DFT results

EuHCl (P4/nmm), at 300 K / r2SCAN meta-GGA / wavenumber below which vibrational modes carry 50% of the heat current: 59 cm^-1 / wavenumber below which vibrational modes carry 90% of the heat current: 110 cm^-1
orthorhombic N₅NbSr₅ (Pbcm, orthorhombic), absolute temperature 300 K / r2SCAN meta-GGA / wavenumber below which vibrational modes carry 50% of the heat current: 48 cm^-1 / wavenumber below which vibrational modes carry 90% of the heat current: 134 cm^-1
monoclinic O₅PSrV (C2/c, monoclinic), absolute temperature 600 K / r²SCAN+U / wavenumber below which vibrational modes carry 50% of the heat current: 98 cm^-1 / wavenumber below which vibrational modes carry 90% of the heat current: 623 cm^-1
monoclinic AlFeO₅P (P2₁/c, monoclinic), absolute temperature 600 K / r²SCAN+U / wavenumber below which vibrational modes carry 50% of the heat current: 58 cm^-1 / wavenumber below which vibrational modes carry 90% of the heat current: 196 cm^-1
NiAu2GeO4 (P2/m), at 600 K / r²SCAN+U / wavenumber below which vibrational modes carry 50% of the heat current: 68 cm^-1 / wavenumber below which vibrational modes carry 90% of the heat current: 239 cm^-1
triclinic CrLa₂O₂Se₂ (P-1, triclinic), absolute temperature 300 K / r2SCAN meta-GGA / wavenumber below which vibrational modes carry 50% of the heat current: 56 cm^-1 / wavenumber below which vibrational modes carry 90% of the heat current: 181 cm^-1
trigonal Se₂Sr₃Te (P-3m1, trigonal), absolute temperature 300 K / r²SCAN+rVV10 / wavenumber below which vibrational modes carry 50% of the heat current: 67 cm^-1 / wavenumber below which vibrational modes carry 90% of the heat current: 117 cm^-1
columbite manganese niobate, absolute temperature 600 K / r²SCAN+U / wavenumber below which vibrational modes carry 50% of the heat current: 69 cm^-1 / wavenumber below which vibrational modes carry 90% of the heat current: 223 cm^-1